formula	system	functional	pre-recoil H–Si bond distance between the kicked species and the surface [angstrom]	pre-kick Bader charge of the kicked H [e]
Si(111)–H (one H per top Si atom) modified by 5.2 nm⁻² of added H	recoil ejection of H from the surface, outward normal impulse on an outermost hydrogen atom bound to 1 surface silicon atom, 1.15 nm² simulation cell at 0 K	r2SCAN	1.48	-0.62